{"compound": "Zn4S3Se", "space_group": "P3m1", "system": "-1% uniaxial strain along [0001]", "method": "LDA", "lattice constant a [angstrom]": 3.796, "c lattice constant [angstrom]": 12.29, "D_calc [g/cm³]": 4.727, "average nearest-neighbour interatomic distance [angstrom]": 2.297, "distance from selenium to the closest atom in its first coordination shell [angstrom]": 2.364, "distance from Se to its farthest first-shell neighbor [angstrom]": 2.402}
{"compound": "monoclinic ZrV3Si2Ge2", "space_group": "Pm, no. 6", "system": "using the ZrTi3Si2Ge2 cell parameters", "method": "PBEsol", "net spin moment [μB per atom]": 0.0}